Calculated properties

Within PET-MAD-S 1.6 (machine-learned potential), YScN2 (space group P4/mmm) is found to have a formation energy of -2.0 eV/atom.
Within DFT-PBE, FeCo5Pt6 (space group Cmmm) is found to have a density of states within about 0.4 eV of the Fermi level of 1.134 states/eV per atom, a spin polarisation near the Fermi level of -58.00 % and a largest spin moment on one atom of 2.980 μB.
Within HSE06@PBE, GeSiC2 (space group No. 156) is found to have a computed smallest direct gap of 4.149 eV.
Al6AsSb5 (space group No. 156) was studied in SevenNet-0 (machine-learned potential), where its bulk modulus equals 52 GPa.
Within DFT-PBE, K2TaVO6 (space group P4mm) is found to have a volume of 15 Å³/atom.
Within DFT-PBE, Ga2AlPAs2 (space group I-4m2) is found to have a volume of 23 Å³/atom.
Within DFT-PBE, Cs2ZrF4I2 (space group No. 123) (with the lattice vectors of Cs2ZrF4Br2) is found to have a computed band gap of 0.0 eV.
Within DFT (LDA), Mg2SnSiN4 (space group No. 82) (-0.8% uniaxial strain parallel to [001]) is found to have a volume of 12 Å³/atom.